According to r2SCAN, tetragonal Ag1 Cu1 Se4 Si1 Zn1 (space group I-4, No. 82) has a lattice constant a of 5.589 Å, a c-axis length of 11.58 Å, a volumetric mass density of 5.334 g/cm^3 and an average nearest-neighbor distance of 2.381 Å. At the HSE06 level, monoclinic Be4 K1 Li2 Na1 P4 (space group C2/m, No. 12) shows a volume of 16.3 Å^3/atom. At the PBEsol+D3(BJ) level, rhombohedral Cd1 S3 Se2 Zn4 (space group R3m, No. 160) shows a calculated band gap Eg of 1.24 eV. According to HSE06, monoclinic Al1 As2 In3 N2 (space group C2, No. 5) has a formation energy per atom of -0.23 eV/atom. According to PET-OMAD-S (machine-learned potential), tetragonal S5 Sn1 Zn4 (space group I4/mmm, No. 139) has a volume of 17.4 Å^3/atom. At the r2SCAN level, trigonal Al1 As2 Ga3 P2 (space group P3m1, No. 156) (uniaxial [1-100] strain of +0.8%) shows an elastic strain energy of 0.578 meV atom⁻¹ and a uniaxial tensile stress (negative in compression) of 1.075 GPa. At the r2SCAN+D3(BJ)-ATM level, monoclinic Li2 Lu2 S1 Te3 (space group C2, No. 5) shows a volume of 31.9 Å^3/atom. According to PBEsol, Fe3PbSn2 (space group P6/mmm) (remark: not the ground state) has a volumetric mass density of 9.597 g/cm^3, an average nearest-neighbor distance of 2.653 Å, a lattice constant a of 5.297 Å, a c-axis length of 4.360 Å and an average Pb-site bond length (6 nearest neighbors) of 2.648 Å.